{"formula": "Y6P5As", "sg": "C2/m", "case": "neutral argon interstitial, 36-atom supercell, referenced to the pure elements", "xc": "DFT (PBEsol)", "defect formation enthalpy ΔHf [eV]": 6.40}
{"formula": "HfRhSn", "sg": "P-62c", "case": "neutral Sn-on-Rh antisite (10-fold site), 36-atom cell, from the pure elements", "xc": "r2SCAN meta-GGA", "defect formation enthalpy ΔHf [eV]": 2.89}
{"formula": "HfRh2Ag", "sg": "P4/mmm", "case": "neutral hafnium-on-silver antisite, 32-atom supercell, referenced to the pure elements", "xc": "r²SCAN+SOC", "defect formation enthalpy ΔHf [eV]": -2.22}
{"formula": "Cs2GeI4", "sg": "I4/mmm", "case": "neutral missing iodine atom (next to 2 Ge), 35-atom supercell, referenced to the pure elements", "xc": "HSE06 hybrid DFT", "remark": "doubtful: it includes the strain energy of another functional's geometry", "defect formation enthalpy ΔHf [eV]": 2.12}
{"formula": "Nb3Mo3Al2C4", "sg": "P3m1", "case": "neutral missing niobium atom (site 1 of 3), 48-atom supercell, referenced to the pure elements", "xc": "DFT (PBEsol)", "remark": "doubtful: the cells may differ in a second way, such as a distortion that only some of them made, so their differences needn't come from the stated change", "defect formation enthalpy ΔHf [eV]": 3.65}
{"formula": "AgCuIn4", "sg": "Fmmm", "case": "neutral silver interstitial, 24-atom supercell, referenced to the pure elements", "xc": "GAM", "remark": "doubtful: it includes the strain energy of another functional's geometry", "defect formation enthalpy ΔHf [eV]": 1.17}
{"formula": "AcScO3", "sg": "Imma", "case": "neutral Ac-on-Sc antisite, 30-atom cell, from the pure elements", "xc": "r²SCAN+rVV10", "defect formation enthalpy ΔHf [eV]": 4.72}
{"formula": "InAuNiSn", "sg": "P3m1", "case": "neutral missing nickel atom (next to 2 Au and 6 Sn), 36-atom supercell, referenced to the pure elements", "xc": "DFT (PBEsol)", "defect formation enthalpy ΔHf [eV]": 0.91}
{"formula": "CuSO3", "sg": "C2/m", "case": "neutral copper interstitial, 30-atom supercell, referenced to the pure elements", "xc": "SCAN+rVV10", "remark": "doubtful: it includes the strain energy of another functional's geometry", "defect formation enthalpy ΔHf [eV]": 1.01}
{"formula": "CaPtZnAl2", "sg": "I4mm", "case": "neutral oxygen interstitial, 25-atom supercell, referenced to the pure elements", "xc": "r²SCAN+D3(BJ)-ATM", "defect formation enthalpy ΔHf [eV]": -3.64}
{"formula": "In7GaSe6S2", "sg": "P1", "case": "neutral gallium-on-indium antisite (site 6 of 7), 32-atom supercell, referenced to the pure elements", "xc": "PET-OMat-S+D3(BJ) (machine-learned potential)", "defect formation enthalpy ΔHf [eV]": 0.01}
{"formula": "Zr2Nb2WC5", "sg": "Cm", "case": "neutral tungsten-on-niobium antisite (site 2 of 2), 30-atom supercell, referenced to the pure elements", "xc": "rSCAN", "remark": "doubtful: it includes the strain energy of another functional's geometry", "defect formation enthalpy ΔHf [eV]": 1.32}
{"formula": "Pb2AuI7", "sg": "P-1", "case": "neutral I interstitial, 30-atom cell, from the pure elements", "xc": "DFT-LDA", "remark": "doubtful: it includes the strain energy of another functional's geometry", "defect formation enthalpy ΔHf [eV]": -0.18}
{"formula": "La5Ga2Sn", "sg": "I4/mcm", "case": "neutral gallium-on-lanthanum antisite (14-fold site), 32-atom supercell, referenced to the pure elements", "xc": "MACE-MPA-0 (machine-learned potential)", "defect formation enthalpy ΔHf [eV]": 0.39}
{"formula": "GaAlPSb", "sg": "P3m1", "case": "neutral missing phosphorus atom (site 2 of 3), 48-atom supercell, referenced to the pure elements", "xc": "PET-OMat-S (machine-learned potential)", "defect formation enthalpy ΔHf [eV]": 2.56}
{"formula": "Co3Sn7", "sg": "Im-3m", "case": "neutral Sn vacancy (7-fold site), 40-atom cell, Co-rich", "xc": "HSE06 hybrid DFT", "remark": "doubtful: it includes the strain energy of another functional's geometry", "defect formation enthalpy ΔHf [eV]": 0.11}